Computed values

Task: estimate the HSE12s result for Ca2P in Pnnm (on the lattice of Sr2P).
Answer: theoretical band-gap energy 0.00 eV

Q: What does HSE give for monoclinic RbLiZnS2 in C2/c?
A: The theoretical band-gap energy is 3.82 eV.